With r2SCAN on HSE06 geometries, we obtain for the germanium–vacancy complex (GeAl–VAl) in α-Al2O3 (charge 0, spin 1, about C1 symmetry, nucleus: O with 3 Al at 1.87 to 1.94 Å, with the most spin, mean of 2 alike) (remark: the ground state is unsure) a ¹⁷O quadrupole coupling constant of -11.4 MHz and a local spin population from Voronoi analysis of 0.706 electrons. With HSE06 on r2SCAN geometries, we obtain for an O atom (bonded to 3 In and 1 Zn at 2.03 to 2.32 Å) in amorphous In-Ga-Zn oxide (In:Ga:Zn = 2:1:2) (defect-free, quenched sample 1) (remark: such values missed their lab check; a learned potential made the glass; the sign means little, as η is near 1) an oxygen-17 quadrupolar coupling C_Q of 1.93 MHz. Calculations on Al(CH3)BrCl(a) → AlBrCl(a) + CH3(a) at the Al-terminated Al3Ti(110) surface with optB88-vdW//rev-vdW-DF2 (remark: this method puts whole depositions too far uphill) yield a reaction energy with each species adsorbed separately of 0.35 eV. Calculations on gaseous RhOCl(CO)2 with r2SCAN-D4//ωB97X-D3(BJ) (remark: the singlet is spin-contaminated, so the true gap may be twice this) yield a relative energy of the singlet (triplet taken as zero) of 29.6 kJ/mol.